When triclinic PbIn<sub>2</sub>CaI<sub>5</sub>Br (P1, #1) is calculated with PBEsol, the shear modulus (VRH average) is 4.20 GPa, the E<sub>VRH</sub> is 11.68 GPa, the maximum phonon frequency at Γ (simulation cell) is 173.1 cm^-1, the E<sub>mix</sub> (ref. CaIn<sub>2</sub>PbBr<sub>6</sub> and CaIn<sub>2</sub>PbI<sub>6</sub>, both R3) is 2.246 meV/atom, the Poisson's ratio (Hill) is 0.391 and the longitudinal sound speed in the polycrystalline material is 2.218 km s⁻¹.
We ran HSE06 on CoNiB2 (Amm2) and found that its cell volume per atom is 7.6 Å³/atom.
We ran HSE06+BSE on trigonal Al<sub>2</sub>GaScN<sub>4</sub> (P3m1, #156) (at 3 GPa) and found that its binding energy of the lowest zero-momentum exciton is 0.357 eV, its energy of the first bright exciton is 3.929 eV and its n(589 nm) with excitonic effects is 2.413.
We ran r2SCAN on RbZnInBr6 (P312) and found that its cell volume per atom is 35.1 Å³/atom.
When triclinic WScMg<sub>2</sub>S<sub>3</sub>O<sub>3</sub> (P1, #1) is calculated with PBEsol, the E<sub>f</sub> is -1.83 eV per atom.
We ran PBEsol on orthorhombic NiCdLa<sub>4</sub>O<sub>4</sub> (Cmmm, #65) and found that its E<sub>f</sub> is -2.24 eV per atom.
We ran rSCAN on monoclinic Nb<sub>2</sub>TiZrN<sub>2</sub> (Pm, #6) and found that its N(E) within ~0.2 eV of E<sub>F</sub> is 0.361 states/eV per atom.
When monoclinic Ni<sub>10</sub>CoMn (C2/m, #12) is calculated with MACE-MPA-0 (machine-learned potential), the softest optical mode frequency at q = 0 (negative if unstable) is 127.8 cm^-1.
We ran HSEsol on tetragonal SnZn<sub>2</sub>Ti<sub>3</sub> (P4/mmm, #123) and found that its N(E) within ~0.2 eV of E<sub>F</sub> is 0.607 states/eV per atom.
When monoclinic Ca<sub>4</sub>BaO<sub>5</sub> (C2/m, #12) is calculated with PBEsol, the E<sub>f</sub> is -2.89 eV per atom.
We ran PET-MAD-S 1.6 (machine-learned potential) on tetragonal Pd<sub>2</sub>Ti<sub>3</sub> (I4/mmm, #139) (remark: without LO-TO splitting) and found that its highest Γ-point phonon frequency is 275 cm^-1.
When trigonal Zr<sub>2</sub>TaTe<sub>6</sub> (P-3m1, #164) is calculated with HISS+SOC, the N(E) within ~0.2 eV of E<sub>F</sub> is 0.332 states/eV per atom.
When triclinic ScIn<sub>2</sub>YO<sub>6</sub> (P1, #1) (on the lattice of La2YScO6) is calculated with PBEsol, the softest optical mode frequency at q = 0 (negative if unstable) is 52.25 cm^-1, the direction-averaged optical dielectric constant is 5.035 and the mean long-wavelength refractive index is 2.244.
When monoclinic LaAcCs<sub>2</sub>Se<sub>2</sub>S<sub>2</sub> (P2/m, #10) is calculated with PBEsol, the E<sub>f</sub> is -1.84 eV per atom.
When chalcopyrite GaAgS<sub>2</sub> (I-42d, #122) (-4.5% biaxial strain in the (001) plane) is calculated with optB88-vdW, the ΔE vs. the undeformed cell is 16.76 meV/atom and the average of the two in-plane principal stresses (tension taken as positive) is -2.766 GPa.
When tetragonal CaSiO<sub>2</sub>S (P4mm, #99) is calculated with DD-RSH-CAM, the calculated band gap E<sub>g</sub> is 3.06 eV.
When orthorhombic Ta<sub>3</sub>ZrSi<sub>2</sub> (Fmm2, #42) is calculated with r2SCAN, the E<sub>f</sub> is -0.63 eV per atom.
When SbGa2B2P5 (R3m) (at 1.5 GPa) is calculated with r2SCAN, the lattice constant a is 3.475 angstrom, the unit-cell edge length c is 51.00 angstrom, the crystal density is 4.089 g/cm^3, the average nearest-neighbor distance is 2.149 angstrom and the avg. NN distance at the Sb site (4 neighbors) is 2.773 angstrom.
We ran HSE06 on monoclinic Au<sub>4</sub>SnSiBi<sub>4</sub> (Pm, #6) (+1.5% biaxial strain in the (001) plane) and found that its cell volume per atom is 26.4 Å³/atom.
We ran PET-OMat-S (machine-learned potential) on cubic GaIn<sub>3</sub> (Pm-3m, #221) and found that its E<sub>f</sub> is 0.01 eV per atom.
When Cd2Hg3ZnS6 (Cm) is calculated with r2SCAN, the E<sub>f</sub> is -0.54 eV per atom.
We ran PBEsol+SOC on orthorhombic Sn<sub>3</sub>Co<sub>6</sub>TiZr<sub>2</sub> (Immm, #71) and found that its N(E) within ~0.4 eV of E<sub>F</sub> is 0.509 states/eV per atom, its largest on-site spin moment is 1.063 μ_B and its max. abs. orbital moment on a single atom is 0.047 μ_B.
We ran r2SCAN on tetragonal Na<sub>2</sub>KAsS<sub>4</sub> (I-42m, #121) and found that its orientationally averaged effective hole mass (harmonic average) is 1.705 m₀.
We ran r2SCAN on monoclinic MnAgO<sub>2</sub> (C2/m, #12) (+2% biaxial strain in the (100) plane, other dimensions held) (remark: not the ground state; without LO-TO splitting) and found that its highest Γ-point phonon frequency is 606 cm^-1.